DFT results

cubic Sc2O3 [Ia-3], interstitial As, with the pure elements as reservoirs by hybrid DFT (HSE06) (remark: a lower state may be missing; the guest may have taken a host atom's site; not checked against measurements) -> E_f(q = -3, EF = E_VBM) 18.48 eV
InAl7N8 [Cm], Mo_{In}, chemically ordered alloy, μ − μ_element = -1.07 eV for Mo and 0 eV for In by r2SCAN with HSE06 band edges (remark: an unsure finite-size correction; not checked against measurements) -> E_f(q = +3, EF = E_VBM) -3.80 eV
diamond (carbon), Sc_{C}, dopant-favourable growth limit, (Δμ_Sc, Δμ_C) = (-1.45, 0.12) eV with respect to the elements by r2SCAN with HSE06 band edges (remark: not converged with the cell's size; an unsure finite-size correction; not checked against measurements) -> E_f(q = +2, EF = E_VBM) 12.57 eV
ZB indium(III) phosphide, Ni_{i}, under the most favourable growth conditions for the dopant, Δμ_Ni = -0.51 eV relative to the elemental phase by r2SCAN+rVV10 with HSE06 band edges (remark: a lower state may be missing; not checked against measurements) -> E_f(q = +2, EF = E_VBM) 1.30 eV, E_f(q = +1, EF = E_VBM) 1.23 eV, E_f(q = 0, EF = E_VBM) 1.89 eV, midgap formation energy 1.89 eV
alpha-Al2O3 [R-3c], Li on Al's site, in the growth that favours it most, with chemical potentials relative to the elements of -3.39 eV for Li and -6.62 eV for Al by r2SCAN with HSE06 band edges (remark: not checked against measurements) -> E_f(q = -2, EF = E_VBM) 7.78 eV, midgap formation energy -0.33 eV
rutile titania, Ru_{i}, μi = μi(pure element) for every species by hybrid DFT (HSE06) (remark: a lower state may be missing; a hybrid suits this metal reservoir poorly; not checked against measurements) -> E_f(q = +1, EF = E_VBM) -0.17 eV
CaF2 [Fm-3m], Si on F's site, with the pure elements as reservoirs by hybrid DFT (HSE06) (remark: an unsure finite-size correction; not checked against measurements) -> E_f(q = +5, EF = E_VBM) -14.61 eV
hawleyite (cadmium(II) sulfide), Cr_{i}, under the most favourable growth conditions for the dopant, Δμ_Cr = -0.35 eV relative to the elemental phase by r2SCAN with HSE06 band edges (remark: a lower state may be missing; an unsure finite-size correction; not checked against measurements) -> E_f(q = +3, EF = E_VBM) -1.35 eV
B1 magnesia, Hf_{Mg}, dopant-favourable growth limit, (Δμ_Hf, Δμ_Mg) = (-0.06, -0.28) eV with respect to the elements by r2SCAN with HSE06 band edges (remark: not checked against measurements) -> E_f(q = +2, EF = E_VBM) -7.40 eV, E_f(q = +1, EF = E_VBM) -1.74 eV, E_f(q = 0, EF = E_VBM) 4.65 eV, midgap formation energy -0.86 eV
h-boron nitride [P6_3/mmc], Mo_{B}, dopant-favourable growth limit, (Δμ_Mo, Δμ_B) = (-0.05, -1.64) eV with respect to the elements by r2SCAN+rVV10 with HSE06 band edges (remark: not converged with the cell's size; an unsure finite-size correction; not checked against measurements) -> E_f(q = +3, EF = E_VBM) 2.58 eV, E_f(q = +2, EF = E_VBM) 1.94 eV
rutile magnesium fluoride [P4_2/mnm], Mo_{Mg}, dopant-favourable growth limit, (Δμ_Mo, Δμ_Mg) = (0, -4.57) eV with respect to the elements by r2SCAN with HSE06 band edges (remark: not checked against measurements) -> E_f(q = +1, EF = E_VBM) -4.56 eV, E_f(q = 0, EF = E_VBM) 2.58 eV, E_f(q = -1, EF = E_VBM) 12.02 eV, E_f(q = -2, EF = E_VBM) 21.20 eV, midgap formation energy 0.17 eV
Si2ON2 [Cmc21], Li on Si's site, in the growth that favours it most, with chemical potentials relative to the elements of -1.67 eV for Li and -1.6 eV for Si by r2SCAN with HSE06 band edges (remark: an unsure finite-size correction; not checked against measurements) -> E_f(q = +3, EF = E_VBM) 5.79 eV, E_f(q = -3, EF = E_VBM) 15.74 eV
cubic zinc telluride, P_{Te}, dopant-favourable growth limit, (Δμ_P, Δμ_Te) = (-0.38, -0.89) eV with respect to the elements by r2SCAN+rVV10 with HSE06 band edges (remark: not checked against measurements) -> E_f(q = +1, EF = E_VBM) 1.71 eV, E_f(q = -1, EF = E_VBM) 1.10 eV, midgap formation energy -0.07 eV
monoclinic zirconium oxide [P2_1/c], Si_{Zr}, dopant-favourable growth limit, (Δμ_Si, Δμ_Zr) = (-7.11, -9.04) eV with respect to the elements by r2SCAN with HSE06 band edges (remark: not checked against measurements) -> E_f(q = 0, EF = E_VBM) 2.71 eV, E_f(q = -1, EF = E_VBM) 7.33 eV, E_f(q = -2, EF = E_VBM) 12.21 eV, midgap formation energy 2.71 eV
GeSi3 [P-4m2], Au on Ge's site, an ordered alloy, in the growth that favours it most, with chemical potentials relative to the elements of -0.02 eV for Au and 0 eV for Ge by r2SCAN with HSE06 band edges (remark: not checked against measurements) -> E_f(q = +1, EF = E_VBM) 1.29 eV, E_f(q = 0, EF = E_VBM) 1.61 eV, E_f(q = -1, EF = E_VBM) 2.23 eV, midgap formation energy 1.61 eV
ferroelectric orthorhombic hafnium dioxide, W_{i}, under the most favourable growth conditions for the dopant, Δμ_W = 0 eV relative to the elemental phase by r2SCAN with HSE06 band edges (remark: a lower state may be missing; an unsure finite-size correction; not checked against measurements) -> E_f(q = +6, EF = E_VBM) -8.38 eV, E_f(q = +5, EF = E_VBM) -6.95 eV, E_f(q = +4, EF = E_VBM) -4.96 eV
tungstenite (tungsten disulphide) [P6_3/mmc], Ag_{W}, dopant-favourable growth limit, (Δμ_Ag, Δμ_W) = (-0.12, -2.59) eV with respect to the elements by r2SCAN+rVV10 with HSE06 band edges (remark: the defect may not keep this charge in a larger cell; an unsure finite-size correction; not checked against measurements) -> E_f(q = -4, EF = E_VBM) 9.66 eV
4H-silicon carbide, Ag_{C}, Wyckoff 2b, 4 × Si at ⟨d⟩ = 1.88 Å, all Δμ = 0 relative to the elements by hybrid DFT (HSE06) (remark: a lower state may be missing; not checked against measurements) -> E_f(q = +1, EF = E_VBM) 6.62 eV, E_f(q = 0, EF = E_VBM) 8.93 eV
zinc-blende indium(III) arsenide, Bi_{As}, dopant-favourable growth limit, (Δμ_Bi, Δμ_As) = (0, -0.64) eV with respect to the elements by r2SCAN+rVV10 with HSE06 band edges (remark: not checked against measurements) -> E_f(q = 0, EF = E_VBM) 0.33 eV, midgap formation energy 0.33 eV
low quartz (silicon dioxide), Nb_{Si}, dopant-favourable growth limit, (Δμ_Nb, Δμ_Si) = (-0.73, -1.41) eV with respect to the elements by r2SCAN with HSE06 band edges (remark: not converged with the cell's size; not checked against measurements) -> E_f(q = +1, EF = E_VBM) -2.84 eV, E_f(q = 0, EF = E_VBM) 2.01 eV, E_f(q = -1, EF = E_VBM) 8.80 eV, E_f(q = -2, EF = E_VBM) 15.68 eV, midgap formation energy 1.05 eV
corundum-type gallia, Ta_{Ga}, dopant-favourable growth limit, (Δμ_Ta, Δμ_Ga) = (-2.61, -0.17) eV with respect to the elements by r2SCAN with HSE06 band edges (remark: not checked against measurements) -> E_f(q = +2, EF = E_VBM) -5.98 eV, midgap formation energy -1.34 eV
diamond-cubic Ge [Fd-3m], O on Ge's site, in the growth that favours it most, with chemical potentials relative to the elements of -2.73 eV for O and 0 eV for Ge by r2SCAN with HSE06 band edges (remark: an unsure finite-size correction; not converged with the cell's size; not checked against measurements) -> E_f(q = -2, EF = E_VBM) 3.99 eV
cubic aluminum antimonide, O_{i}, under the most favourable growth conditions for the dopant, Δμ_O = -5.29 eV relative to the elemental phase by r2SCAN+rVV10 with HSE06 band edges (remark: a lower state may be missing; not checked against measurements) -> E_f(q = 0, EF = E_VBM) 3.32 eV, E_f(q = -2, EF = E_VBM) 4.64 eV, midgap formation energy 2.89 eV
tellurobismuthite (bismuth(III) telluride), As_{Bi}, dopant-favourable growth limit, (Δμ_As, Δμ_Bi) = (0, -0.66) eV with respect to the elements by r2SCAN+rVV10 with HSE06 band edges (remark: the defect may not keep this charge in a larger cell; not checked against measurements) -> E_f(q = -1, EF = E_VBM) 1.34 eV